First-principles data

Q: What does r2SCAN give for W self-diffusion along the Σ3 (111)[1-10] symmetric tilt grain boundary in bcc W (remark: this method missed its lab check)?
A: The E_f(V_W) is 1.67 eV and the E^f_SIA (W) is 1.10 eV.